Simulation summary

r2SCAN meta-GGA run on CeCo3Al6 (Cmcm) finished: E_form = -0.46 eV/atom
r2SCAN+rVV10 run on cubic CsSiCl₃ (Pm3̄m) finished: density = 3.29 g/cm^3, energy above the lowest-energy combination of other phases = 268 meV per atom, cohesive energy = 3.34 eV/atom
r2SCAN+U+rVV10 run on MnSbF8 (P21) finished: E_form = -2.52 eV/atom
r2SCAN+U run on Magnéli phase V5O9 (P-1) finished: E_form = -2.49 eV/atom [experiment: formation enthalpy -3380.4 kJ/mol (298 K)]
r2SCAN meta-GGA run on orthorhombic MgB₂O₄ (magnesium metaborate) (C222₁) finished: shear modulus = 106 GPa, Young's modulus = 263 GPa
r2SCAN+rVV10 run on CuMnOF2 (C2/m) finished: density = 4.65 g/cm^3, energy above the lowest-energy combination of other phases = 137 meV per atom, cohesive energy = 4.37 eV/atom
r2SCAN meta-GGA run on hexagonal ThTc₂(101̄0) surface (P6₃/mmc) finished: vacuum work function = 2.91 eV
r2SCAN meta-GGA run on Fe2MnAl (I4/mmm) finished: volume = 12.7 Å3/atom